Crystal  Space group  Theory  Remark  V/N [Å3/atom]
monoclinic In₅GaAs₂Bi₄  #5  GAM  -  38
rhombohedral Sn₃Te₂Se  #155  r2SCAN  -  31
tetragonal KAg₂PTe₄  #121  PET-OMat-S+D3(BJ) (machine-learned potential)  doubtful: it relaxed to a cell whose proportions differ from the given one's by over 8%  30
L12 AlPt₃  -  r2SCAN  -  15